First-principles data

Crystal; Case; Method; Remark; ΔBE(Zn 2p3/2) vs. the substrate peak [eV]; Zn 2p3/2 initial-state shift vs. the substrate line [eV]
hydroxylated (0001) surface of wurtzite ZnO with 5.6 bridging OH groups per nm²; "surface Zn atom (bonded to 3 O, and to Cl of the adsorbate; 1.3 Å below the adsorbate-free surface's top heavy atom) beside reacted SiHCl3 (split into Cl2HSi (on O) and Cl (on Zn)), adsorbed at an areal density of 0.92/nm²"; r2SCAN ΔSCF on r2SCAN+rVV10 geometries; "its lab check passed, but had no case like this; the slab has an unscreened polarization field; the slab's own field lowers the top's lines by roughly 0.2 eV against the substrate's; other products may be lower"; 0.05; 0.00